DFT results

crystal  symmetry  case  theory  result
MgRuGa  I4mm  (110) face, 6.7 Å film  MS1  N(E) within ~0.2 eV of EF 0.555 states/eV per atom
In₇P₄As₂Sb  Imm2  Sn(In) (site 6 of 7), 1 in 14  LDA  theoretical highest occupied to lowest unoccupied eigenvalue gap 0.000 eV
Co₃Pt₃Ni  R3m  -  MACE-MPA-0 (machine-learned potential)  arithmetic mean of the Voigt and Reuss shear moduli 88.16 GPa; VRH Young's modulus 234.1 GPa; single-crystal elastic constant C11 390.5 GPa; single-crystal elastic constant C12 175.4 GPa; single-crystal elastic constant C13 143.4 GPa; single-crystal elastic constant C33 343.1 GPa
Au₅Ag₆Cu  Immm  -  optPBE-vdW  N(E) within ~0.4 eV of EF 0.271 states/eV per atom